{"compound": "cubic Pd₃V", "space_group": "#221", "method": "hybrid DFT (HSE06)", "density of states within about 0.4 eV of the Fermi energy [states/eV per atom]": 0.767, "spin polarization P close to the Fermi level [%]": 35.80, "highest spin magnetic moment among all atomic sites [μB]": 2.137}